compound; space group; system; functional; remark; result
GeSSe; -; two-dimensional (2D) nanosheet, on the lattice of HfSSe; DFT-PBEsol; -; "average nearest-neighbour interatomic distance 2.521 Å; geometric thickness (center to center of the outermost atoms) 2.800 Å; average of the 6 shortest interatomic distances from the Ge site 2.534 Å"
VNbN2; P3m1; +1% biaxial strain in the (0001) plane, other dimensions held; DFT-PBE; -; "average nearest-neighbour interatomic distance 2.150 Å; shortest Nb nearest-neighbour distance 2.202 Å; d_max from Nb to its first coordination shell 2.250 Å"
Ni3CoSi8; Pm-3m; +6.75% shear strain between [001] and [110]; DFT-PBE; -; "average nearest-neighbour interatomic distance 2.303 Å; shortest Co nearest-neighbour distance 2.287 Å; d_max from Co to its first coordination shell 2.362 Å"
SnPb7S4Se4; Cmmm; -1.5% biaxial strain in the (100) plane, other dimensions held; DFT-PBEsol; -; "average nearest-neighbour interatomic distance 2.943 Å; shortest Pb nearest-neighbour distance 2.958 Å; d_max from Pb to its first coordination shell 2.995 Å"
HfPdO3; R-3; on the lattice of NiHfO3; DFT-PBE; -; "average nearest-neighbour interatomic distance 2.022 Å; average of the 6 shortest interatomic distances from the Pd site 2.167 Å"
Cu5Cd3; Pmm2; on the lattice of Cd3Zn5; DFT-PBEsol; -; "average nearest-neighbour interatomic distance 2.675 Å; average of the 12 shortest interatomic distances from the Cu site 2.870 Å"
Ti3S2Se2Te2; C2/m; on the lattice of Hf3S2Se2Te2; rev-vdW-DF2; -; "average nearest-neighbour interatomic distance 2.572 Å; average of the 6 shortest interatomic distances from the Ti site 2.633 Å"
AlGa3In2Sb6; Cm; +1.2% shear strain between [010] and [100]; DFT-PBE; -; "average nearest-neighbour interatomic distance 2.718 Å; shortest In nearest-neighbour distance 2.813 Å; d_max from In to its first coordination shell 2.845 Å"
NbWS3Se; P3m1; on the lattice of WVS3Se; PBE+D3(BJ); -; "average nearest-neighbour interatomic distance 2.440 Å; average of the 6 shortest interatomic distances from the Nb site 2.494 Å"
Ni4ZrCe; F-43m; +3% uniaxial strain along [111], other dimensions held; DFT-PBEsol; -; "average nearest-neighbour interatomic distance 2.612 Å; shortest Ce nearest-neighbour distance 2.898 Å; d_max from Ce to its first coordination shell 3.073 Å"
CdSnSSe; -; two-dimensional (2D) nanosheet, on the lattice of SnGeSSe; DFT (LDA); doubtful; "average nearest-neighbour interatomic distance 2.562 Å; average of the 3 shortest interatomic distances from the Cd site 2.538 Å"
CuSbS2; Pnma; +1% uniaxial strain along [001], other dimensions held; DFT-PBEsol; -; "average nearest-neighbour interatomic distance 2.324 Å; shortest Cu nearest-neighbour distance 2.262 Å; d_max from Cu to its first coordination shell 2.292 Å"
NbScLa2; Pmm2; -; DFT (LDA); doubtful; average nearest-neighbour interatomic distance 3.111 Å
BiSb5Se9; -; two-dimensional (2D) nanosheet; DFT-PBE; -; "average nearest-neighbour interatomic distance 2.851 Å; geometric thickness (center to center of the outermost atoms) 6.964 Å; lattice parameter a 4.082 Å; lattice constant b 21.24 Å; first-shell ⟨d⟩ at the Se site 2.929 Å"
InTlCu2Se4; I-4; +2.4% uniaxial strain along [001], other dimensions held; DFT-PBE; -; "average nearest-neighbour interatomic distance 2.529 Å; shortest Cu nearest-neighbour distance 2.464 Å; d_max from Cu to its first coordination shell 2.470 Å"
GeTiO4; P321; on the lattice of GeSiO4; DFT-r2SCAN; -; "average nearest-neighbour interatomic distance 1.738 Å; average of the 4 shortest interatomic distances from the Ti site 1.783 Å"